compound, case, theory, remark, result
pristine iridium (111) substrate, "Cl atom (in ClSi; bonded to Si) of reacted SiH3Cl (split into ClSi (on Ir) and 3 × H (on Ir)), coverage = 0.98/nm2", r2SCAN+rVV10, other products may be lower, length of the Cl–Si bond 2.02 Å; vertical distance above the highest heavy atom of the adsorbate-free surface 3.8 Å
clean RuAl(110), "Cl atom (bonded to Si, and to Ru of the surface; one of 2 alike) of intact adsorbed SiCl4, coverage = 1.00/nm2", r2SCAN+rVV10, "at best metastable, as a reacted form is lower", length of the Cl–Si bond 2.05 Å; distance from adsorbate Cl to the bonded surface Ru atom 2.61 Å; vertical distance above the highest heavy atom of the adsorbate-free surface 2.7 Å
α-cristobalite SiO2(101) surface with 4.9 single silanol groups per nm², "Cl atom (in Cl2HOSi; bonded to Si; one of 2 alike) of the adsorbed product of the step O-SiCl3* + H2O → O-SiCl2(OH)* + HCl (earlier: SiCl4 binds at O-H and loses Cl as HCl), coverage = 0.61/nm2", r2SCAN+rVV10, the product may have lower forms, length of the Cl–Si bond 2.03 Å; vertical distance above the highest heavy atom of the adsorbate-free surface 2.0 Å
bare Si(100) p(2×2) surface with tilted dimers, "Cl atom (bonded to Si of the surface) of reacted HCl (split into Cl (on Si) and H (on Si)), coverage = 0.85/nm2", r2SCAN+rVV10, other products may be lower, distance from adsorbate Cl to the bonded surface Si atom 2.08 Å; vertical distance above the highest heavy atom of the adsorbate-free surface 1.6 Å
"InGaZnO4 (amorphous, 6.9 surface OH per nm²)", "Cl atom (in Cl4HOSi2; bonded to Si; one of 4 alike) of the adsorbed product of the step O-Si(SiCl3)Cl2* + H2O → O-Si(SiCl3)Cl(OH)* + HCl (earlier: Si2Cl6 binds at O-H and loses Cl as HCl; SiCl3 = trichlorosilyl), coverage = 0.86/nm2", r2SCAN+rVV10, "one small patch, and a learned potential made the glass; the surface is metastable, as it has a lower form; the product may have lower forms", length of the Cl–Si bond 2.04 Å; vertical distance above the highest heavy atom of the adsorbate-free surface 4.0 Å
Ru(0001) surface with a 1/4 ML p(2×2) oxygen adlayer in hcp hollow sites, "Cl atom (bonded to Si, and to Ru of the surface) of intact adsorbed SiMe3Cl, coverage = 0.99/nm2", r2SCAN+rVV10, "at best metastable, as a reacted form is lower", length of the Cl–Si bond 2.15 Å; distance from adsorbate Cl to the bonded surface Ru atom 2.54 Å; vertical distance above the highest heavy atom of the adsorbate-free surface 1.3 Å
β-Si3N4 (0001) with surface densities of 6.0 nm⁻² for NH2 and 6.0 nm⁻² for NH, "Cl atom (in ClH7HfN3Si; bonded to Si; accepting an H bond from N) of the adsorbed product of the step Hf-N-H* + SiH2Cl2 → Hf-N-SiH2Cl* + HCl (earlier: HfCl4 binds at N-H and loses Cl as HCl, then NH3 replaces the grafted group's Cl with NH2, releasing HCl (three times)), coverage = 0.67/nm2", r2SCAN+rVV10, the product may have lower forms, length of the Cl–Si bond 2.36 Å; H···acceptor distance of the hydrogen bond accepted from N 2.59 Å; vertical distance above the highest heavy atom of the adsorbate-free surface 3.2 Å
"bare NiSi(010), in the setting Pnma, whose b is the shortest axis", "Cl atom (bonded to Si of the surface) of reacted BCl3 (split into BCl2 (on Ni and Si) and Cl (on Si)), coverage 0.89 per nm²", r2SCAN+rVV10, "the thin slab distorts; the surface is metastable, as it has a lower form; other products may be lower", distance from adsorbate Cl to the bonded surface Si atom 2.10 Å; vertical distance above the highest heavy atom of the adsorbate-free surface 1.9 Å
clean CoSi2(111) with the surface stacking sequence Si/Co/Si, "Cl atom (bonded to Si and Co of the surface; one of 2 alike) of reacted Cl2 (split into 2 × Cl (on Co and Si)), coverage = 0.91/nm2", r2SCAN+rVV10, other products may be lower, distance from adsorbate Cl to the bonded surface Si atom 2.17 Å; distance from adsorbate Cl to the bonded surface Co atom 2.39 Å; vertical distance above the highest heavy atom of the adsorbate-free surface 1.7 Å
hydroxylated monoclinic HfO2 (-111) facet with 2.3 terminal OH and 2.3 μ-OH groups per nm², "Cl atom (in Cl3Si; bonded to Si, and to Hf of the surface; one of 2 alike) of the adsorbed product of the step O-H* + SiCl4 → O-SiCl3* + HCl, coverage = 0.76/nm2", r2SCAN+rVV10, the product may have lower forms, length of the Cl–Si bond 2.17 Å; distance from adsorbate Cl to the bonded surface Hf atom 2.70 Å; vertical distance above the highest heavy atom of the adsorbate-free surface 0.8 Å
"Al2O3 (amorphous, 7.2 surface OH per nm²)", "Cl atom (in C2H6ClSi; bonded to Si) of reacted SiMe2Cl2 (split into C2H6ClSi (on O) and Cl (with no bond to the surface)), coverage = 0.90/nm2", r2SCAN+rVV10, "one small patch, and a learned potential made the glass; the surface is metastable, as it has a lower form; other products may be lower", length of the Cl–Si bond 2.06 Å; vertical distance above the highest heavy atom of the adsorbate-free surface 2.4 Å
clean TiN(100), "Cl atom (bonded to Si) of intact adsorbed Si2Cl6, coverage = 0.86/nm2", r2SCAN+rVV10, "partly dissociated, with a bond stretched by over 18%", length of the Cl–Si bond 2.06 Å; vertical distance above the highest heavy atom of the adsorbate-free surface 4.6 Å